Calculated properties

formula, symmetry, case, theory, result
hexagonal Ru, P6₃/mmc, "interstitial C paired with Ti substituting for Ru, 4.52 Å pair in a 96-site cell, 1 host atom common to both first shells, C–Ru coordination number 6", r2SCAN, closest C-Ru contact 1.99 angstrom
interstitial C at the Σ5 (210)[001] symmetric tilt grain boundary in CsCl-type RuAl, -, 0.84 solute atoms per nm², r2SCAN, smallest distance between an carbon atom and any ruthenium atom 1.90 angstrom; smallest distance between an carbon atom and any aluminum atom 2.30 angstrom; normal expansion relative to the clean grain boundary 0.05 angstrom